Simulation summary

When Pb3SnS4 [Pm-3m] is calculated with hybrid DFT (HSE06), the theoretical band gap is 0.00 eV. We ran hybrid DFT (HSE06) on TiZrCN [R3m] (-1.6% uniaxial strain along [1-100]) and found that its theoretical band gap is 0.00 eV.